amorphous 28.9In2O3·27.3Ga2O3·43.8SnO2; r2SCAN+rVV10 (remark: a learned potential made the glass); density 6.327 g/cm³; Young's modulus 114.598 GPa; mean coordination of the cations 5.408; mean bond length 2.053 Å; formation energy -1.841 eV/atom